Computed values

| Compound | Space group | Case | Functional | avg. NN distance r<sub>NN</sub> [Å] | Slab thickness d between the centres of the outermost atoms [Å] | Shortest interatomic distance [Å] |
|---|---|---|---|---|---|---|
| (100) V<sub>7</sub>Si surface | I4/mmm | 4.2 Å thin film | r2SCAN | 2.305 | 2.385 | 2.267 |
| (110) CoNi<sub>2</sub>Cu<sub>2</sub>Al<sub>5</sub> surface | P4mm | 6.1 Å thin film | r2SCAN | 2.469 | 4.356 | 2.370 |